Simulation summary

Crystal, Symmetry, Case, Theory, Remark, Formation energy [eV per atom], experiment
half-Heusler IrNbSn, -, -, RPA@r2SCAN, -, -0.61, -
AlHfInTa, P4mm, -, TM, -, -0.18, -
Cu3AsS2Se2, C2, -, MACE-MPA-0 (machine-learned potential), -, -0.18, -
chalcopyrite copper indium ditelluride, -, -, DFT (PBEsol), -, -0.22, formation enthalpy = -107.1 kJ/mol
CuLaSe2, Pmma, -, MS0, -, -1.27, -
potassium indium double tungstate (KInW2O8), P-3m1, -, r2SCAN meta-GGA, -, -2.24, -
CdHg3ZnS5, R3m, -, DFT (PBEsol), -, -0.39, -
N3NbTiZr, P3m1, -, RPA@r2SCAN, -, -1.54, -
MgPb3S2Se2, R3m, -, DFT (PBEsol), -, -0.72, -
CaPPt, I41md, -, r2SCAN+rVV10, -, -1.26, -
AuTa, P4/nmm, superlattice period 4 + 4, rMS-RPBEl, -, -0.11, -
Pb6S3SeTe2, C2/m, -, mBEEF, doubtful: it includes the strain energy of another functional's geometry, -0.48, -
Br3CdCl3RbSb, P1, -, optB88-vdW, doubtful: it includes the strain energy of another functional's geometry, -1.32, -
MgS2Zn, I-42d, -, r2SCAN+D3(BJ), -, -1.36, -
Hf2N4NbTi, Pmm2, -, SevenNet-0 (machine-learned potential), -, -1.60, -
Pb5Ge3Si2, R3m, -, DFT-LDA, doubtful: it includes the strain energy of another functional's geometry, 0.29, -
Ir4In4AlB, C2/m, -, N12, -, -0.36, -
BaNb2F6, P-31m, -, DFT-LDA, -, -3.03, -
Al3Ga2P5, Imm2, -, DFT-LDA, -, -0.52, -
PbZn3TeSe2S, Pm, -, BEEF-vdW, -, -0.56, -
Cd2PSb3Sn2, C2, -, PET-OMat-S (machine-learned potential), -, -0.03, -
S5Sc8Se7, C2, -, rev-vdW-DF2, doubtful: it includes the strain energy of another functional's geometry, -1.89, -
Ru5Ti3, P-6m2, -, r2SCAN meta-GGA, -, -0.13, -
AgAu3Zn4, R-3m, -, PET-OMat-S (machine-learned potential), -, -0.19, -
MoN4Nb3Ti4, I4mm, -, r2SCAN meta-GGA, -, -1.17, -
AlBIn2Sb4, Amm2, -, DFT-LDA, doubtful: it includes the strain energy of another functional's geometry, 0.18, -
Pt3Se4Te2, P-3m1, -, DFT (PBEsol), doubtful: it includes the strain energy of another functional's geometry, -0.34, -
C5Ge11, P3m1, -, SOGGA, doubtful: it includes the strain energy of another functional's geometry, 1.05, -
Hf2NiGa3, R-3m, -, rMS-RPBEl, -, -0.54, -
AgKMgTe2, I-4m2, -, SCAN, doubtful: it includes the strain energy of another functional's geometry, -0.85, -
AsI4Sb3Te4, Cm, -, HSE06+D3(BJ), -, -0.35, -
zinc hexafluorostannate (ZnSnF6), Fm-3m, -, LAK, -, -2.81, -